{"compound": "rhombohedral LiSbF6", "space_group": "R-3", "system": "Hg dopant on a Li site (Hg_Li), on 1 of 4 sublattice sites", "method": "hybrid DFT (HSE06)", "remark": "doubtful: it includes the strain energy of another functional's geometry", "substitutional energy [eV]": 5.74}
{"compound": "chalcopyrite CuInTe2", "system": "Rh dopant on a Cu site (Rh_Cu), on 1 of 8 sublattice sites", "method": "DFT-PBEsol", "remark": "doubtful", "substitutional energy [eV]": 0.74}